With r2SCAN+rVV10 on r2SCAN geometries, we obtain for cleavage through a sheet of Ti on Ru sites in the (0001) plane of Ru (P63/mmc) (3.95 Ti per nm² or 1 per 4 primitive cells of the plane, neutral cell, cut between atomic planes 2.13 Å apart) (remark: not checked against measurements) a change in work of separation per Ti solute atom vs. the undoped crystal, without surface relaxation of -0.26 eV, a peak cohesive stress in unrelaxed cleavage, approximated by the stress at r2SCAN's peak-stress opening of 40.1 GPa and a relative change in cohesive strength vs. the pure crystal (estimated at the r2SCAN peak-stress separation) of -4.6 %.
With RPBE on rescaled PBEsol geometries, we obtain for cleavage through a sheet of Ti on Co sites in the (0001) plane of Co (P63/mmc) (4.78 Ti per nm² or 1 per 4 primitive cells of the plane, neutral cell, cut between atomic planes 1.98 Å apart) (remark: not checked against measurements) a change in work of separation per Ti solute atom vs. the undoped crystal, without surface relaxation of 0.02 eV, a critical cleavage stress σ<sub>c</sub> for rigid separation, estimated at the PBEsol peak-stress opening of 28.0 GPa and a relative change in maximum cleavage stress compared with the pristine crystal, estimated at the PBEsol peak-stress separation of -3.1 %.
Calculations on cleavage through a sheet of Ti on Al sites in the (111) plane of Al (Fm-3m) (3.63 Ti per nm² or 1 per 4 primitive cells of the plane, neutral cell, cut between atomic planes 2.30 Å apart) with RPBE on rescaled r2SCAN geometries (remark: not checked against measurements; may be of another magnetic state) yield a change in work of separation per Ti solute atom vs. the undoped crystal, without surface relaxation of 0.46 eV, a peak cohesive stress in unrelaxed cleavage, approximated by the stress at r2SCAN's peak-stress opening of 12.6 GPa and a relative change in cohesive strength vs. the pure crystal (estimated at the r2SCAN peak-stress separation) of 16.4 %.
Calculations on cleavage along a (111) plane doped with Ti at Cu sites in Cu (#225) (4.52 Ti atoms/nm² (1 per 4 primitive surface cells), charge-neutral supercell, cleaved between atomic layers 2.06 Å apart) with r2SCAN (remark: not checked against measurements) yield a change in work of separation per Ti solute atom vs. the undoped crystal, without surface relaxation of -0.04 eV, an ideal cleavage strength (rigid separation) of 22.0 GPa and a peak traction change Δσ<sub>max</sub>/σ<sub>max</sub>,0 relative to the pure crystal of -1.0 %.